First-principles data

| Compound | Space group | Method | ΔE_f [eV per atom] | experimental value |
|---|---|---|---|---|
| SnTi₂Mg | Fm-3m | r2SCAN meta-GGA | -0.04 | - |
| MnCdS₂ | P3m1 | r2SCAN meta-GGA | -0.95 | - |
| Sc₂CF₂ | P6₃mc | r2SCAN+rVV10 | -2.72 | - |
| monoclinic CaGe₂O₅ | - | r2SCAN meta-GGA | -2.28 | - |
| Sn₂Hf₅Te₂S₁₀ | C2/m | r2SCAN+rVV10 | -1.42 | - |
| Ga₃Au₂ | P6₃/mmc | r2SCAN meta-GGA | -0.22 | - |
| Mo₂Pa₂O₁₁ | Cmm2 | r2SCAN meta-GGA | -2.90 | - |
| Cu₂Se | P4₃2₁2 | HSE06 hybrid DFT | -0.22 | Cu2Se (α): formation enthalpy = -0.205 eV/atom (298.15 K, direct synthesis calorimetry) |